Crystal	Space group	System	Theory	Remark	Result
SnGeSeTe	Cm, no. 8	substitutional P on the Se site, 1 in 9	DFT (LDA)	-	calculated E_LUMO − E_HOMO 0.000 eV
CrB-type ScGa	-	(100)-oriented surface, 4.0 Å film	DFT (LDA)	doubtful: it includes the strain energy of another functional's geometry	surface energy per unit area 1.7 J/m2
ZrSnPt3Se10	P3m1	Bi substituting for Se (site 7 of 10), 1 in 30	r2SCAN+rVV10	-	substitution energy 0.5 eV
La12AgAl3	P4/mmm, no. 123	neutral La vacancy (site 4 of 5), 32-atom cell	hybrid DFT (HSE06)	-	mean density of states in a window of roughly ±0.4 eV centred on EF 0.966 states/eV per atom
rhombohedral Sb	R-3m, no. 166	Sc at a substitutional site, 3.12% Sc	hybrid DFT (HSE06)	-	mean density of states in a window of roughly ±0.4 eV centred on EF 0.128 states/eV per atom
AlN	F-43m, no. 216	substitutional Zn on the Al site, 1 in 27	DFT (LDA)	-	cell spin magnetic moment 1 μB; highest spin magnetic moment among all atomic sites 0.169 μB
Y2InN	Cmcm, no. 63	(001)-oriented surface, 12.0 Å film	DFT-PBEsol	-	work function 3.1 eV
HfZr3P4	Pm-3m, no. 221	neutral P on the Hf site, 32-atom cell	HISS	-	mean density of states in a window of roughly ±0.4 eV centred on EF 0.350 states/eV per atom
LaAu2GaSi	P4/nmm, no. 129	(100)-oriented surface, 4.3 Å film	HISS	-	mean density of states in a window of roughly ±0.2 eV centred on EF 0.611 states/eV per atom
Cd3SSe2	P63mc	neutral Cd interstitial, 48-atom cell	optB88-vdW	-	cell spin magnetic moment 0.000 μB; highest spin magnetic moment among all atomic sites 0.000 μB
Ag6TeO8	R-3, no. 148	neutral native Ag interstitial, 30-atom cell, from the pure elements	MACE-MPA-0 (machine-learned potential)	-	energy of formation 0.8 eV
Ti4RhPd	P4/mmm, no. 123	neutral Rh vacancy, 54-atom cell, from the pure elements	hybrid DFT (HSE06)	doubtful: it includes the strain energy of another functional's geometry	energy of formation 3.2 eV
Fe2Co4CGe2	I4/mmm, no. 139	(101)-oriented surface, 12.4 Å film	DFT-PBEsol	doubtful	mean density of states in a window of roughly ±0.2 eV centred on EF 0.939 states/eV per atom; spin polarization P close to the Fermi level -16.90 %; highest spin magnetic moment among all atomic sites 2.057 μB
Ta2Zn3Al3	Pmmm, no. 47	-	rev-vdW-DF2	-	mean density of states in a window of roughly ±0.4 eV centred on EF 0.335 states/eV per atom
Nb4B2SnP	P-6m2	neutral Sn interstitial, 32-atom cell, from the pure elements	DFT (r2SCAN)	-	energy of formation 7.2 eV
NiGeO3	R-3, no. 148	(11-20)-oriented surface, 4.9 Å film	DFT (r2SCAN)	-	highest spin magnetic moment among all atomic sites 1.645 μB
Pd3Bi2S2	I2_13, no. 199	neutral native Bi interstitial, 28-atom cell, from the pure elements	DFT (r2SCAN)	-	energy of formation 2.9 eV
UCuO4	P21/c	-	DFT (r2SCAN)	-	formation enthalpy -2.4 eV/atom
Ba2Ir3O9	I23, no. 197	-	hybrid DFT (HSE06)	-	mean density of states in a window of roughly ±0.4 eV centred on EF 0.343 states/eV per atom
SrMg2P2	P-3m1	(11-20) surface, 6.4 Å film	hybrid DFT (HSE06)	-	calculated direct band gap 1.829 eV
ZrMoN2	R-3, no. 148	neutral Mo on the Zr site (site 2 of 2), 48-atom cell	DFT-PBEsol	-	average outward displacement of the defect's nearest neighbors -0.043 Å; greatest distance moved by any host atom 0.077 Å
FrBrCl3	P1, no. 1	substitutional I on the Cl site (site 5 of 6), 1 in 18	hybrid DFT (HSE06)	-	calculated max. energy gap near EF 3.500 eV; calculated E_LUMO − E_HOMO 3.500 eV
Mg4Ag2InGaS8	Amm2, no. 38	-	AM05	-	harmonic average of the effective mass of holes over crystal directions 0.963 m0
YNpSb2	P4/mmm, no. 123	substitutional Zr on the Np site, 1 in 8	DFT-PBEsol	-	unit-cell parameter a 4.310 Å; lattice parameter c 6.083 Å; mean dopant–neighbour distance over the 6 closest atoms 2.978 Å; change in cell volume per atom -1.020 %
MnSe	P6_3mc, no. 186	(10-10)-oriented surface, 3.6 Å film	DFT (r2SCAN)	not the ground state	total magnetic moment per atom 2.5 μB/atom
L12 Pd3Sn	Pm-3m, no. 221	substitutional Zr on the Pd site, 1 in 24	hybrid DFT (HSE06)	doubtful: it includes the strain energy of another functional's geometry	substitution energy -0.3 eV
TiMo4	R-3m	(10-11) surface, 11.0 Å film	DFT-PBEsol	-	work function 3.7 eV
BaIrRhB2	I-4m2, no. 119	(100)-oriented surface, 3.9 Å film	DFT-PBEsol	doubtful	mean density of states in a window of roughly ±0.2 eV centred on EF 0.561 states/eV per atom
RbMgIrCl6	P312, no. 149	(11-20)-oriented surface, 6.3 Å film	hybrid DFT (HSE06)	-	calculated VBM–CBM gap 2.4 eV
WTe2	-	substitutional S on the Te site in a sheet, 1 in 24	DFT (r2SCAN)	doubtful	conduction band minimum below the vacuum level 3.8 eV
MgFe3O4	Pm-3m	-	mBEEF	-	calculated VBM–CBM gap 0.0 eV
NbPd5Al	P4/mmm	Zn substituting for Pd (11-fold site), 1 in 20	SevenNet-l3i5 (machine-learned potential)	-	substitution energy 0.6 eV